{"compound": "α-quartz GeO2", "system": "Ar(i) diffusion, q=0", "method": "DFT-r2SCAN", "ΔEm ([0 0 1] direction) [eV]": 0.23, "upper limit on E_mig for 3D diffusion [eV]": 1.00}
{"compound": "monoclinic ZrO2", "system": "H(i) diffusion, q=-1", "method": "RPA+ on HSE06's orbitals", "remark": "this method missed its lab check", "(1 0 0) in-plane migration barrier [eV]": 1.53}
{"compound": "ZnTe", "space_group": "F-43m", "system": "B migration by the interstitial mechanism, zinc-blende, charge +1", "method": "DFT-r2SCAN", "migration barrier for 3D percolation [eV]": 0.68}
{"compound": "zinc-blende ZnSe", "system": "Ge(i) diffusion, q=0", "method": "DFT-HSE06", "migration barrier for 3D percolation [eV]": 0.55}